First-principles data

Mg migration along the Ti-terminated Rh(111)/TiN(111) coincidence interface (matched at 16:13 surface cells, rotated by 13.9°, TiN strained by -0.4% and -0.4%) was studied in DFT-PBEsol (remark: the same calculation in r2SCAN missed its lab check; an idealized interface), where its ΔE_sub of Mg relative to the most stable Mg state there equals 0.00 eV. Within DFT-r2SCAN, an O atom (bonded to 2 In and 1 Ga; 2.82 Å from the defect) at an O vacancy holding one H (charge +1; as H on metal; the missing O was bonded to 1 In and 2 Ga; nearest metals Ga at 1.7 Å, In at 2.0 Å, Ga at 2.6 Å, Ga at 3.3 Å and In at 3.4 Å) in amorphous In-Ga oxide (In:Ga = 1:2) (remark: such values missed their lab check; a learned potential made the glass) is found to have a nuclear quadrupole coupling constant C_Q of ¹⁷O of 5.47 MHz and a quadrupolar asymmetry parameter ηQ of 0.33. Within HISS, interstitial O near the interface of amorphous Al2O3 on amorphous In3GaZn2O8 (1.3 Å into the amorphous Al2O3 from interface 1, bonded to 2 O at charge +2, bonded to 3 Al at charge -2, Fermi level at the VBM of amorphous In3GaZn2O8, against O2 molecules) (remark: one site in one model; includes a wider rearrangement of the stack; not converged with the cell's size; its depth differs with its charge; not checked against measurements) is found to have an E_f (q = +2) of -0.71 eV. B1-phase AlN with Li occupying 8.33% and Si occupying 16.7% of cation sites (stress-free, one quasi-random Al36Si8Li4N48 cell) was studied in r2SCAN+rVV10, where its average effective coordination number of Al equals 5.8, its mean Al bond length equals 2.005 Å, its average effective coordination number of Li equals 5.9, its mean Li bond length equals 2.098 Å, its average effective coordination number of Si equals 5.6 and its mean Si bond length equals 1.913 Å. A lanthanum substitutional on beryllium in bromellite (BeO) (charge +1, no free-carrier scattering, 1e20 defects/cm³) was studied in HSE06 (partly with r2SCAN force constants) + T-matrix and Boltzmann transport (remark: the same calculation in r2SCAN missed its lab check on dopants that give free carriers; the defect's scattering is probably a little low), where its lattice thermal conductivity perpendicular to the c axis at 300 K equals 115 W/(m·K) and its lattice contribution to the thermal conductivity in the c direction at 300 K equals 125 W/(m·K). atomic F on the Al-terminated RuAl(100) surface (the most weakly bound atom of an adsorbed layer of 5.6 F atoms/nm² (4 per cell), with the others left on the surface, most stable site) was studied in rev-vdW-DF2 (remark: has an imaginary mode, so a lower structure may lie near), where its Δz of F from the topmost clean-surface atoms (positive outward) equals 1.88 Å, its F–Al NN distance equals 1.70 Å, its distance between F and its nearest F neighbour in the adsorbed layer equals 4.23 Å and its q_Bader(F) equals -0.86 e. the reaction CH3CH2CH2CH2* → CH3CH2CH2CH* + H* on Al/Cu-terminated θ-CuAl2(101) was studied in harmonic transition-state theory on RPBE//rev-vdW-DF2, where its log10 of the forward rate coefficient in s⁻¹ at 200 °C equals -0.2, its log10 of the forward rate coefficient in s⁻¹ at 300 °C equals 2.1, its log10 of the forward rate coefficient in s⁻¹ at 400 °C equals 3.7 and its lg(k_rev/s⁻¹) at 300 °C, site-normalised, unit coverages equals 7.2. Within HSE06 ΔSCF on r2SCAN geometries, the metal atom (of those within 4 Å) whose 1s level changes most at interstitial H (charge +1) in a-InGaO (In:Ga = 1:1) (remark: not checked against measurements; a learned potential made the glass; without the cell's charged background, about 0.2 eV higher per unit of positive charge; some sites include a lasting rearrangement of the glass) is found to have a ΔEB(Ga 2p) relative to the Ga average in the defect-free film (mean of 13 sites where the atom is Ga) of 0.32 eV, a Ga 2p XPS binding-energy shift from the element's average in the defect-free film (lowest of 13 sites occupied by Ga) of -0.19 eV, a Ga 2p binding energy minus its mean over Ga atoms in the defect-free film, highest of 13 sites where the atom in question is Ga of 0.76 eV, a Ga 2p BE shift vs. the defect-free film's Ga mean (average of the 8 sites with 4 O as bonded neighbors) of 0.44 eV, a Ga 2p BE shift vs. the defect-free film's Ga mean (average of the 5 sites with 5 O as bonded neighbors) of 0.12 eV and a ΔEB(In 3d) relative to the In average in the defect-free film (mean of 19 sites where the atom is In) of 0.32 eV. Within HSE06+D3(BJ)//r2SCAN+rVV10, a 6-atom Mo cluster on bare hexagonal La₂O₃(0001) (lowest form found, unreacted with the surface) (remark: the same calculation in r2SCAN+rVV10 missed its lab check; the flat form isn't level) is found to have a binding energy per atom relative to isolated adatoms (positive = bound) of 2.37 eV, an Eb = (E_slab + n E_atom − E_cluster/slab)/n of 3.46 eV and a splitting energy into 4-atom + 2-atom adsorbed clusters of 3.34 eV. A Hf atom (bonded to 4 Cl, and to F of the surface) of intact adsorbed HfCl4 on β-Si3N4(0001) with 6.0 F and 6.0 NH per nm² (coverage 0.67 per nm²) was studied in HSE06 ΔSCF on r2SCAN+rVV10 geometries (remark: not checked against measurements; less sure for a transition metal in a compound), where its EB(Hf 4f7/2) − EB(Hf 4f7/2 of Hf bonded to 4 Cl in gas-phase HfCl₄) equals -1.10 eV. The nitrogen vacancy complexed with a silicon substitutional on aluminum in AlN (charge -3, spin 1/2, about Cs symmetry, nucleus: Al with 4 N at 1.83 to 2.03 Å, 2.77 Å from the atom with the most spin) was studied in DFT-HSE06 (remark: the isotropic part lacks core polarization), where its ²⁷Al principal hyperfine constant Aii (smallest in magnitude) equals -5.27 MHz, its intermediate-magnitude principal value of the ²⁷Al hyperfine tensor equals -5.70 MHz and its largest-magnitude principal component of A(²⁷Al) equals -5.84 MHz. gaseous CrO2(OH)(OtBu) (name: (tert-butoxo)(hydroxo)dioxochromium) was studied in ωB97X-D3(BJ), where its distance from the Cr centre to the nearest ligand O atom equals 1.544 Å, its longest centre–ligand distance r_max(Cr–O) equals 1.757 Å, its smallest oxygen–chromium–oxygen angle equals 108 degrees and its largest angle subtended at Cr by two O atoms equals 111 degrees. Within r2SCAN ΔSCF on r2SCAN+rVV10 geometries, an F atom (in ClF, which has no bond to the surface; bonded to Cl; accepting an H bond from O) of reacted ClF3 (split into ClF2 (on Hf) and F (on Hf)) on hydroxyl-covered monoclinic HfO₂(1̄11) with OH densities of 2.3 nm⁻² (terminal) and 2.3 nm⁻² (bridging) (coverage 0.76 per nm²) (remark: not checked against measurements; other products may be lower; less sure, as electrons probably drifted into a level that the hole pulls down) is found to have a core-level F 1s binding-energy shift relative to F bonded to Cl in gaseous ClF₃, a mean over 3 such atoms of -2.84 eV and a screening contribution to the F 1s CLS with respect to F bonded to Cl in ClF₃(g), averaged over 3 such reference atoms of -1.63 eV. Within ωB97M-V/C-PCM//B3LYP-D4, the aqueous reaction HCl + Cd(OH)(TeH)(H2O)2 → CdCl(OH)(H2O)2 + TeH2 (undissociated molecules at 1 mol/L in pure water, no explicit solvent) (remark: checked against only a few measurements) is found to have a ΔG at 25 °C of -9.5 kJ/mol. Within rev-vdW-DF2, atomic boron occupying a subsurface interstice of the stepped Rh(211) facet (1.4 B atoms/nm², most stable site up to 2.15 Å deep) (remark: this method missed its lab check on pure metals) is found to have an energy of absorption per B atom from BH₃ gas with release of 3/2 H₂ gas (negative if exothermic) of -1.58 eV and a relative energy vs. surface B of 0.54 eV. Within PW6B95-D3(BJ)//ωB97X-D3(BJ), the bimolecular gas-phase insertion step SiF₂ + Ti(CH₃)Cl₃ → Ti(SiF₂CH₃)Cl₃ (remark: the same calculation in ωB97M-V missed its lab check on activation energies) is found to have an activation enthalpy at 298 K relative to the separated reactants on the singlet surface of 4.4 kJ/mol.